Computed values

crystal, symmetry, case, method, remark, result
the reaction BH2OC(CF3)(CHC(CF3)(O))* → BHOC(CF3)(CHC(CF3)(O))* + H* on Ru(0001), -, -, optB88-vdW//rev-vdW-DF2, "the same calculation in rev-vdW-DF2 missed its lab check; a lower, chelated state may have been missed; DFT didn't follow the whole path", forward activation barrier from the adsorbed reactant 0.09 eV
monoclinic HfO₂, -, "technetium at the hafnium position, charge -2, spin 1/2, about C1 symmetry, nucleus: O with 3 Hf at 2.08 to 2.23 Å and 1 Tc at 2.27 Å, 2.27 Å from the atom with the most spin", r2SCAN on HSE06 geometries, -, ¹⁷O quadrupolar coupling constant CQ -1.53 MHz; Voronoi atomic spin population ρ 0.013 electrons
"SiH₄(ads) → SiH₃(ads) + H(ads) on TiSi₂(111) (C54 phase, Si termination, F precoverage 15.4 nm⁻²)", -, A = 1.36 nm², harmonic transition-state theory on rev-vdW-DF2, "this method missed its lab check on clean surfaces' barriers; the layer has a lower arrangement that the search missed; the surface itself rearranges; counts from the reactant's rearranged layer; may include a further rebuilding of the surface; the barrier may be too low, as DFT didn't follow the whole path", "log₁₀ of the reaction probability per gas-surface collision at 300 °C, without blocking by the layer -12.9"
tetragonal SrTiO₃, I4/mcm, "osmium at the titanium position, spin magnetic moments of 1 and 0 μB in charge states -1 and -2, respectively", HISS, "the carrier changes its orbital on the way; depends on the cell's size; may include a distortion of the host itself; such barriers missed their lab check, and real ones can be far lower", "electron capture barrier Eb (classical, CCD, initial charge state q = -1) 0.05 eV; Marcus activation energy for electron capture by the defect in charge state -1 0.05 eV"
Ta₂AlC, P6₃/mmc, Cl trapped at a vacancy of Al, PBEsol on rescaled r2SCAN geometries, not checked against measurements, log10 of the vacancy concentration per host atom required to trap 50% of the Cl at 100 °C -36.5; log10 of the vacancy concentration per host atom required to trap 50% of the Cl at 400 °C -20.6; log10 of the vacancy concentration per host atom required to trap 50% of the Cl at 800 °C -13.2
bare Au(111) surface, -, "ordered monolayer of the amine C18H39N (R-NH2 → RNH2*, R = octadecyl), coverage 5.49 molecules nm⁻², 2 per surface cell", rev-vdW-DF2, not checked against measurements; without the herringbone reconstruction, work function of the unfunctionalized surface 5.47 eV
Al₇BN₈, Cm, "manganese at the aluminum position, chemically ordered alloy, 4b site, 4 N neighbors, mean bond length 1.90 Å", r2SCAN with HSE06 band edges, less sure for a partly filled d or f shell; a charge may not be stable; the carriers may be the host's own; the host's gap may be too narrow; this method missed its lab check, (-1/-2) CTL above the VBM 4.81 eV; (-1/-2) CTL below the CBM 0.27 eV
reaction MoO2(acac)2* → MoO2(CH3C(O)CC(CH3)O)(acac)* + H* on Mo(110) precovered with 5.7 CH3 per nm², -, "1.75 nm² cell, acac: acetylacetonate", harmonic transition-state theory on RPBE//rev-vdW-DF2, "may be too fast, as any rise to the separated fragments isn't counted", "lg(k_fwd/s⁻¹) at 200 °C 6.7; lg(k_fwd/s⁻¹) at 300 °C 7.9; lg(k_fwd/s⁻¹) at 400 °C 8.7; log₁₀ of the reaction probability per gas-surface collision at 300 °C, without blocking by the layer -13.1"
β-Si₃N₄, P6₃/m, "titanium at the silicon position complexed with phosphorus at the silicon position, charge -2, spin 1/2, about C1 symmetry, nucleus: Si with 4 N at 1.68 to 1.75 Å, 3.1 Å from the atom with the most spin, the lower in isotropic coupling's size of 2 such", DD-PBE0 on HSE06 geometries, -, Voronoi atomic spin population ρ 0.011 electrons
TaN, P6̄m2, "bismuth diffusing by the vacancy mechanism, substituting for Ta, as a complex with a vacant Ta site", PBEsol on r2SCAN geometries, not checked against measurements; a structure wasn't relaxed in its final electronic state, "vacancy–solute binding energy, positive for attraction 0.87 eV"
ScAl, Pm3̄m, "ruthenium diffusing by the vacancy mechanism, substitutional on the Al site, paired with an Al vacancy, chemical potentials limited by the elemental phases or spontaneous vacancy formation, competing compounds neglected", DFT-r2SCAN, "this method missed its lab check; the whole cell distorts, so it may depend on the cell's size; an upper bound; diffusion in real samples may be far faster", activation energy for diffusion including vacancy formation in the scandium-rich limit 3.24 eV; activation energy for diffusion including vacancy formation in the aluminum-rich limit 4.22 eV
amorphous gallium zinc oxide with an atomic Ga:Zn ratio of 1:1, -, "O atom (bonded to 1 Ga and 2 Zn; 3.68 Å from the defect) at an O vacancy holding one H (charge -1; as H on metal; the missing O was bonded to 1 Ga and 3 Zn; nearest metals Zn at 1.7 Å, Ga at 1.7 Å, Zn at 1.8 Å, Zn at 2.1 Å and Zn at 3.7 Å)", DFT-r2SCAN, "such values missed their lab check; a learned potential made the glass; it may ionize in a larger cell; metals trap two of the electrons; the sign means little, as η is near 1", ¹⁷O C_Q 3.96 MHz; asymmetry parameter η of the electric field gradient tensor 0.93